Computed values

DFT (r2SCAN) predicts that Cs3AuCl2 in I4/mmm has a harmonic mean of the directional hole effective masses of 0.788 m_0. optPBE-vdW predicts that Cd2Be3STe4 in R3m has a harmonic mean of the directional hole effective masses of 0.383 m_0. r2SCAN+D4 gives HgMgZnS3 in Cm a harmonic mean of the directional hole effective masses of 0.471 m_0 and a ΔE_mix vs. R3m HgZn2S3 and R3m HgMg2S3 of 6.308 meV/atom. DFT (r2SCAN) gives Sc3AlO6 in P-3m1 a harmonic mean of the directional hole effective masses of 0.952 m_0. DFT-LDA gives ordered Mg0.25Cd0.25Zn0.5S in R3m a harmonic mean of the directional hole effective masses of 0.499 m_0, a modulus of rigidity (Hill average) of 22.33 GPa, a Hill-averaged Young's modulus of 61.20 GPa, an elastic stiffness coefficient c11 of 110.7 GPa and an elastic stiffness coefficient c12 of 64.28 GPa. DFT (PBEsol) predicts that Cs2CaThSe4 in P2/m has a harmonic mean of the directional hole effective masses of 0.840 m_0, a modulus of rigidity (Hill average) of 19.02 GPa, a Hill-averaged Young's modulus of 48.10 GPa, a max. Γ phonon freq. (computed cell) of 198.2 cm^-1, a polycrystalline Poisson's ratio ν (Hill average) of 0.264 and a polycrystalline P-wave velocity of 3.339 km/s. DFT (PBEsol) predicts that YLuF2Cl4 in C2 has a harmonic mean of the directional hole effective masses of 1.483 m_0, a modulus of rigidity (Hill average) of 24.33 GPa, a Hill-averaged Young's modulus of 64.85 GPa, a max. Γ phonon freq. (computed cell) of 474.4 cm^-1, a ΔE_mix vs. C2/c LuFCl2 and C2/c YFCl2 of 0.438 meV/atom and a polycrystalline Poisson's ratio ν (Hill average) of 0.333. DFT (r2SCAN) gives cubic SnHfO3 a harmonic mean of the directional hole effective masses of 0.419 m_0 and a max. Γ phonon freq. (computed cell) of 581.0 cm^-1. BEEF-vdW predicts that Ba4SiGeS4Se4 in Pm has a harmonic mean of the directional hole effective masses of 0.874 m_0 and a ΔE_mix vs. P21/m Ba2SiS2Se2 and P21/m Ba2GeS2Se2 of 0.759 meV/atom. DFT (r2SCAN) gives KMgZnBO3Cl2 in R3 a harmonic mean of the directional hole effective masses of 2.751 m_0, a max. Γ phonon freq. (computed cell) of 1273 cm^-1 and a ΔE_mix vs. R32 KZn2BO3Cl2 and R32 KMg2BO3Cl2 of -1.357 meV/atom. DFT (PBEsol) predicts that ordered Mg0.5Hg0.5F2 in P4/mmm (remark: doubtful) has a harmonic mean of the directional hole effective masses of 2.610 m_0. TASK gives CsInC2S6 in R-3 a harmonic mean of the directional hole effective masses of 1.555 m_0. MGGAC predicts that YIn2GaN4 in Pm (remark: doubtful) has a harmonic mean of the directional hole effective masses of 1.994 m_0. DFT (r2SCAN) predicts that SnPt3O8 in C2/m has a harmonic mean of the directional hole effective masses of 1.878 m_0, a modulus of rigidity (Hill average) of 94.86 GPa, a Hill-averaged Young's modulus of 248.3 GPa, a max. Γ phonon freq. (computed cell) of 776.4 cm^-1, a ΔE_mix vs. Pnnm PtO2 and Pnnm SnO2 of 20.83 meV/atom and a polycrystalline Poisson's ratio ν (Hill average) of 0.309. r2SCAN+D3(BJ) gives Ga2AlB2P5 in Cm a harmonic mean of the directional hole effective masses of 0.381 m_0. DFT (PBEsol) predicts that CuAl3P2Te2 in P-4m2 (remark: doubtful) has a harmonic mean of the directional hole effective masses of 0.350 m_0. DFT (PBEsol) gives B2PN in P-4m2 (remark: doubtful: the gap is so narrow that the bands may be inverted) a harmonic mean of the directional hole effective masses of 0.245 m_0. HISS+SOC gives ordered LiGaSe1.5S0.5 in C2 a harmonic mean of the directional hole effective masses of 0.487 m_0, a modulus of rigidity (Hill average) of 22.23 GPa, a Hill-averaged Young's modulus of 57.15 GPa, a max. Γ phonon freq. (computed cell) of 369.8 cm^-1, a ΔE_mix vs. I-42d LiGaS2 and I-42d LiGaSe2 of 3.504 meV/atom and a polycrystalline Poisson's ratio ν (Hill average) of 0.285. r2SCAN+rVV10 gives In2ScAlO6 in R-3 a harmonic mean of the directional hole effective masses of 2.166 m_0. r2SCAN+rVV10 predicts that Sr2MgSb2 in Cmc2_1 has a harmonic mean of the directional hole effective masses of 0.336 m_0. optB88-vdW predicts that PbSc2GeO6 in R3 has a harmonic mean of the directional hole effective masses of 2.662 m_0. TASK predicts that LaBiO2I2 in P4mm has a harmonic mean of the directional hole effective masses of 0.773 m_0. PBEsol+D3 predicts that AgInI4 in I-4 has a harmonic mean of the directional hole effective masses of 0.544 m_0. rev-vdW-DF2 predicts that Pb3Cd2S5 in R-3m has a harmonic mean of the directional hole effective masses of 0.595 m_0.